First-principles data

rhombohedral AsI₃ [No. 148] was studied in PBE0, where its theoretical VBM–CBM gap equals 3.5 eV. Experiment gives it a band gap of 2.54 eV (single crystal, linear extrapolation to 0 K).